Simulation summary

At the r2SCAN with HSE06 band edges level, Ge (001) with an YC2 overlayer (remark: this method failed its lab check) shows an n-SBH of 0.69 eV and a p-SBH of -0.03 eV.
At the r2SCAN+rVV10 level, Pt(001) on CaO(110) (rock salt structure) shows an equilibrium interfacial distance d_0 of 2.23 angstrom.